Computed values

TiGeSi [Fdd2, #43], at a pressure of 4.5 GPa; WC; density of states within about 0.2 eV of the Fermi level 0.365 states/eV per atom
RuNi3Ge2Si2 [Pm], -1% biaxial strain in the (001) plane; DFT (PBEsol); density of states within about 0.2 eV of the Fermi level 0.244 states/eV per atom; energy relative to the unstrained cell 2.482 meV/atom; mean in-plane stress, positive in tension -3.028 GPa